When regular Si-Si bond + H, near the SiO2/Si0.5Ge0.5(001) interface (Si0.5Ge0.5 relaxed) (Si0.5Ge0.5 side of interface 2, d = 0.7 Å) is calculated with HSE (remark: one site in one model; the passivant doesn't stay bonded at the defect; this method missed its lab check), the energy of the +1/-1 transition level relative to the valence-band edge of Si0.5Ge0.5 is 0.53 eV.